First-principles data

* ordered Si<sub>0.5</sub>Ge<sub>0.5</sub> (space group I-4m2), (001) in-plane biaxial strain of -2.4%, no out-of-plane cell relaxation: GFN1-xTB (tight binding) elastic strain energy 16.04 meV/atom, average in-plane stress (σ<sub>xx</sub> + σ<sub>yy</sub>)/2 (tensile > 0) -4.927 GPa
* HfZr<sub>5</sub>N<sub>6</sub> (space group C2/m), -1% (100) biaxial strain: DFT-PBEsol mean atomic volume 12 Å³/atom
* Hf<sub>2</sub>ZrNbS<sub>8</sub> (space group P-3m1), -1% (0001) biaxial strain: DFT-PBE D(E) averaged from about 0.4 eV below to about 0.4 eV above E<sub>F</sub> 0.204 states/eV per atom
* Mg<sub>3</sub>P<sub>2</sub> (magnesium phosphide) (space group P-3m1): DFT-PBEsol bulk modulus B 64 GPa